| Crystal | Space group | Case | Method | Remark | Energy of formation [eV] |
|---|---|---|---|---|---|
| PtAu15 | No. 187 | Pt_Au^{0} (site 5 of 5), 32-atom simulation cell, Pt-rich chemical potentials | HSE | doubtful: it includes the strain energy of another functional's geometry | 0.1 |
| Mg3CdZn3O7 | No. 8 | Cd_Mg^{0} (site 1 of 3), supercell size: 28 atoms, reference: pure elements | r²SCAN | doubtful | 3.6 |